First-principles data

| formula | case | method | remark | 0/-1 CTL relative to the GaAs VBM [eV] |
|---|---|---|---|---|
| Ga_As near the interface of Al2O3 on GaAs(001) with As termination | 3.4 Å into the GaAs from interface 2, the lower As-terminated (001) face of GaAs against Al2O3, at a site bonded to 4 Ga | r2SCAN meta-GGA | one site in one model; not converged with the cell's size; the same calculation in HSE06 missed its lab check | 0.25 |